Calculations on Y3As2Bi (space group P-3m1) (+0.8% biaxial strain parallel to (0001)) with HSE06 yield a volume per atom of 27 A^3/atom. Calculations on BeMg4Se5 (space group I-4) (at the lattice parameters of BeCd4Se5) with DD-r2SCANH yield a calculated minimum direct band gap of 4.283 eV. Calculations on Mg4InGaAs2N8 (space group Pm) with PBEsol yield a static ε_r of 10. Calculations on Ge3Se (space group Cmcm) with r2SCAN+rVV10 yield a ΔE_f of 0.3 eV/atom. With BEEF-vdW, we obtain for FeB-type TiSi (space group Pnma) (-0.5% biaxial strain parallel to (001)) a volume per atom of 15 A^3/atom. With PET-MAD-S 1.6 (machine-learned potential), we obtain for BaHgPH (space group P4/nmm) a volume per atom of 22 A^3/atom. With PET-MAD-S 1.6 (machine-learned potential), we obtain for ordered Mg0.25Zn0.75O (space group Cmmm) (uniaxial [100] strain of -2.4%, laterally clamped) a strain energy per atom of 5.488 meV/atom and an axial stress under uniaxial loading (tensile positive) of -7.837 GPa. With HSE06, we obtain for Mg6AlSn (space group P4/mmm) a calculated E_gap of 0.0 eV. Calculations on YLa (space group P-6m2) with PBEsol yield a C13 of 23.89 GPa, a C33 of 59.82 GPa, a C44 of 16.03 GPa, a free-carrier plasma energy averaged over all directions of 3.959 eV, a Drude plasma frequency for light polarized in the basal plane of 3.950 eV and a Drude ħω_p (c-axis component) of 3.979 eV. With vdW-DF3-opt1, we obtain for antiperovskite Ti3InN (+1% biaxial strain parallel to (001)) a strain energy per atom of 0.541 meV/atom and a mean in-plane normal stress in the tension-positive convention of 1.117 GPa. With MACE-MPA-0 (machine-learned potential), we obtain for Mg2AlNbO6 (space group I4/m) a ΔE_f of -2.7 eV/atom. With r2SCAN, we obtain for MoGeSi (space group C2/c) (on the lattice of TiGeSi) an average nearest-neighbor distance of 2.577 angstrom and a ⟨d⟩ from the Mo site to its 10 NNs of 2.727 angstrom.